Computed values

## a-SiO2 (4.1 OH/nm²), band of the O-H stretch of hydrogen-bonded OH bonded to Si (the highest in wavenumber of 3 such; one mode per cell) at the reacting site after the step O-H* + SiMe3(NMe2) → O-SiMe2(NMe2)* + CH4, lateral cell size 1.5 nm²
r²SCAN+rVV10 results
remark: one small patch, and a learned potential made the glass; the product may have lower forms
⟨d⟩ of the stretching bonds: 0.982 angstrom
hydrogen-bonded H···O separation: 1.79 angstrom

## hydroxylated m-HfO2(-111) surface (OH coverage: 2.3 nm⁻² terminal, 2.3 nm⁻² bridging), band of the O-H stretch of OH bonded to Hf and Zn (one mode per cell) at the reacting site after the step O-H* + ZnEt2 → O-ZnEt* + C2H6, lateral cell size 1.3 nm²
rev-vdW-DF2 results
remark: the product may have lower forms
⟨d⟩ of the stretching bonds: 0.974 angstrom